r2SCAN on HSE06 geometries run on alpha-Al2O3 in R-3c, Bi on Al's site, charge +1, spin 1/2, about C3 symmetry, nucleus: Bi with 6 O at 2.08 to 2.22 Å, part of the defect and with the most spin (remark: the isotropic part lacks core polarization) finished: isotropic ²⁰⁹Bi hyperfine coupling a = 29891 MHz, b for ²⁰⁹Bi (A∥ = a + 2b) = 35.0 MHz